Sb_Si near the Si₄O₅N₂/Si(001) interface, 1.2 Å from interface 2 in a-Si₄O₅N₂, coordinated by 1 N and 3 O / HISS (remark: one site in one model; not converged with the cell's size; the same calculation in HSE06 missed its lab check) / effective correlation energy U (charge 0): 0.39 eV
an O vacancy near the interface of orthorhombic HfO2(100) on amorphous SiO2, 5.8 Å into the orthorhombic HfO2 from interface 1, at a site bonded to 3 Hf / DFT-r2SCAN (remark: one site in one model; the same calculation in HSE06 missed its lab check) / effective correlation energy U (charge +1): 0.48 eV / effective correlation energy U (charge 0): 1.10 eV / effective correlation energy U (charge -1): 0.07 eV
near-interfacial oxygen vacancy in the HfO₂/GaAs(110) system, 4.2 Å deep in a-HfO₂ from interface 1 (top (110) surface of GaAs), 4-fold Hf-coordinated site / TASK (remark: one site in one model; includes a wider rearrangement of the stack; not converged with the cell's size; the same calculation in HSE06 missed its lab check) / effective correlation energy U (charge 0): 0.98 eV
nitrogen vacancy near the a-Al₂O₃/a-Si₃N₄ interface, a-Si₃N₄ side, 4.1 Å from interface 2, site with 2 Si nearest neighbors / DFT-HSE06 (remark: one site in one model; its rebonding leaves an atom further out short of a bond; this method missed its lab check) / effective correlation energy U (charge +1): 2.89 eV